TlK2S2 in Cmc21 / r²SCAN+rVV10 / states at Fermi level with spin-orbit coupling: 0.13 per eV per atom
InHf4N2S in P-6m2 / r2SCAN / states at Fermi level with spin-orbit coupling: 0.32 per eV per atom